Simulation summary

W(110) with 7.1 × 10¹⁴ F atoms/cm² adsorbed onto its 0.5 ML (2×1) phase of threefold-hollow O, in-plane supercell area: 1.13 nm2 | r²SCAN+rVV10 (remark: a rebuilt layer, which a real surface needn't reach) | number of cleaved back bonds in the supercell: 2
GaN(0001) (initially 0.75 ML NH₂ + 0.25 ML NH₃ filling the Ga top sites) with 2.9 Cl atoms per nm² in place of NH₂, in-plane supercell area: 1.05 nm2 | r²SCAN+rVV10 (remark: the polar slab has an unscreened field) | number of cleaved back bonds in the supercell: 0